Computed values

| Formula | Space group | Case | Functional | Cubic anharmonicity of the forces at classical thermal amplitudes as a percentage of the harmonic term | Percent of heat-carrying phonon scattering due to four-phonon processes | Wigner coherence term as a percentage of total κ_L |
|---|---|---|---|---|---|---|
| GaCaB3O7 | No. 67 | T = 600 K | r²SCAN | 15 | 19 | 26 |
| SrMnP2O8 | No. 147 | T = 600 K | r2SCAN+U | 19 | 27 | 38 |
| KBa4Sb3O | I4/mcm | at 600 K | r2SCAN+rVV10 | 30 | 21 | 20 |
| CuScSeS | C2/m | at 300 K | r²SCAN | 22 | 14 | 5 |